Computed values

- two-atom system of uncharged V and La in free space, unrestricted formalism, lowest electronic state obtained: scalar-relativistic r2SCAN expectation value of S² (0.3 Å apart) 0.00, expectation value of S² (0.35 Å apart) 0.00, expectation value of S² (0.4 Å apart) 6.01, expectation value of S² (0.45 Å apart) 0.00, expectation value of S² (0.5 Å apart) 0.00, expectation value of S² (0.6 Å apart) 0.00
- an isolated pair of neutral O and Ga atoms, lowest electronic state found, spin-unrestricted: scalar-relativistic r2SCAN expectation value of S² (0.4 Å apart) 0.75, expectation value of S² (0.45 Å apart) 0.75, expectation value of S² (0.5 Å apart) 0.75, expectation value of S² (0.6 Å apart) 0.75, expectation value of S² (0.7 Å apart) 0.75, expectation value of S² (0.8 Å apart) 0.75
- an isolated pair of neutral He and Ar atoms, lowest electronic state found, spin-unrestricted: scalar-relativistic r2SCAN expectation value of S² (2 Å apart) 0.00, expectation value of S² (2.2 Å apart) 0.00, expectation value of S² (2.4 Å apart) 0.00, expectation value of S² (2.6 Å apart) 0.00, expectation value of S² (2.8 Å apart) 0.00
- two-atom system of uncharged Y and Nb in free space, unrestricted formalism, lowest electronic state obtained: scalar-relativistic r2SCAN expectation value of S² (0.3 Å apart) 1.00, expectation value of S² (0.4 Å apart) 2.00, expectation value of S² (0.45 Å apart) 0.00, expectation value of S² (0.5 Å apart) 0.00, expectation value of S² (0.6 Å apart) 0.00, expectation value of S² (0.7 Å apart) 0.00
- two-atom system of uncharged Be and Al in free space, unrestricted formalism, lowest electronic state obtained: scalar-relativistic r2SCAN expectation value of S² (0.6 Å apart) 3.75, expectation value of S² (0.7 Å apart) 3.76, expectation value of S² (0.8 Å apart) 3.76, expectation value of S² (0.9 Å apart) 3.76, expectation value of S² (1 Å apart) 3.76, expectation value of S² (1.1 Å apart) 3.76
- an isolated pair of neutral Te and Ir atoms, lowest electronic state found, spin-unrestricted: scalar-relativistic r2SCAN expectation value of S² (1.5 Å apart) 0.76, expectation value of S² (1.6 Å apart) 0.76, expectation value of S² (1.8 Å apart) 0.76, expectation value of S² (2 Å apart) 3.78, expectation value of S² (2.2 Å apart) 3.79
- pair of neutral Fe atoms in vacuum, unrestricted formalism, lowest electronic state obtained: scalar-relativistic r2SCAN expectation value of S² (0.25 Å apart) 2.01, expectation value of S² (0.3 Å apart) 2.00, expectation value of S² (0.35 Å apart) 2.01, expectation value of S² (0.4 Å apart) 2.01, expectation value of S² (0.45 Å apart) 0.00, expectation value of S² (0.5 Å apart) 0.00
- two-atom system of uncharged Kr and Au in free space, unrestricted formalism, lowest electronic state obtained: scalar-relativistic r2SCAN expectation value of S² (0.8 Å apart) 0.75, expectation value of S² (0.9 Å apart) 0.75, expectation value of S² (1 Å apart) 0.75, expectation value of S² (1.1 Å apart) 0.75, expectation value of S² (1.2 Å apart) 0.75, expectation value of S² (1.3 Å apart) 0.75
- two-atom system of uncharged Y and Cd in free space, unrestricted formalism, lowest electronic state obtained: scalar-relativistic r2SCAN expectation value of S² (2.2 Å apart) 3.76, expectation value of S² (2.4 Å apart) 3.76, expectation value of S² (2.6 Å apart) 3.76, expectation value of S² (2.8 Å apart) 1.35, expectation value of S² (3 Å apart) 1.32
- an isolated pair of neutral Cl and Ga atoms, lowest electronic state found, spin-unrestricted: scalar-relativistic r2SCAN expectation value of S² (1.8 Å apart) 0.00, expectation value of S² (2 Å apart) 0.00
- an isolated pair of neutral Ar and Tc atoms, lowest electronic state found, spin-unrestricted: scalar-relativistic r2SCAN expectation value of S² (0.6 Å apart) 0.76, expectation value of S² (0.7 Å apart) 0.76, expectation value of S² (0.8 Å apart) 0.75, expectation value of S² (0.9 Å apart) 0.75, expectation value of S² (1 Å apart) 3.76, expectation value of S² (1.1 Å apart) 3.76
- an isolated pair of neutral Ni and Pb atoms, lowest electronic state found, spin-unrestricted: scalar-relativistic r2SCAN expectation value of S² (0.35 Å apart) 6.01, expectation value of S² (0.4 Å apart) 2.02, expectation value of S² (0.45 Å apart) 2.01, expectation value of S² (0.5 Å apart) 2.01, expectation value of S² (0.6 Å apart) 2.01, expectation value of S² (0.7 Å apart) 2.01
- two-atom system of uncharged Ca and Hf in free space, unrestricted formalism, lowest electronic state obtained: scalar-relativistic r2SCAN expectation value of S² (1.3 Å apart) 6.01, expectation value of S² (1.4 Å apart) 6.02, expectation value of S² (1.5 Å apart) 6.02, expectation value of S² (1.6 Å apart) 6.02, expectation value of S² (1.8 Å apart) 6.02, expectation value of S² (2 Å apart) 6.03
- two-atom system of uncharged Sr and Ba in free space, unrestricted formalism, lowest electronic state obtained: scalar-relativistic r2SCAN expectation value of S² (0.8 Å apart) 0.00, expectation value of S² (0.9 Å apart) 0.00, expectation value of S² (1 Å apart) 2.01, expectation value of S² (1.1 Å apart) 2.01, expectation value of S² (1.2 Å apart) 0.00, expectation value of S² (1.3 Å apart) 2.01
- two-atom system of uncharged Ar and Se in free space, unrestricted formalism, lowest electronic state obtained: scalar-relativistic r2SCAN expectation value of S² (0.2 Å apart) 2.00, expectation value of S² (0.25 Å apart) 2.01, expectation value of S² (0.3 Å apart) 2.01, expectation value of S² (0.35 Å apart) 2.00, expectation value of S² (0.4 Å apart) 2.00, expectation value of S² (0.45 Å apart) 2.01
- an isolated pair of neutral Zn and Kr atoms, lowest electronic state found, spin-unrestricted: scalar-relativistic r2SCAN expectation value of S² (3.25 Å apart) 0.00, expectation value of S² (3.5 Å apart) 0.00